First-principles data

LiSc2TaO6 in R3
functional: r²SCAN
mean Li Bader volume: 3.4 Å3
mean Sc Bader volume: 8.5 Å3
mean Ta Bader volume: 9.1 Å3
mean O Bader volume: 14.3 Å3

AlPt2Sr2 in Fdd2, #43
functional: r²SCAN
L*: 80
CIE 1976 a* coordinate: -3
CIELAB yellow-blue coordinate b*: 13
CIE 1976 a,b chroma: 13